| compound | case | functional | remark | shortest bond length N-Ta [Å] | longest bond length N-Ta [Å] | bond length N-Zr (to the adsorbate) [Å] |
|---|---|---|---|---|---|---|
| bare cubic TaN(100), distorted | surface N atom (bonded to 4 Ta, and to Zr of the adsorbate; 0.3 Å above the adsorbate-free surface's top heavy atom) beside intact adsorbed ZrCp(NMe2)3, coverage 0.65 per nm² | r2SCAN+rVV10 | the thin slab distorts; the surface is metastable, as it has a lower form | 2.11 | 2.39 | 2.11 |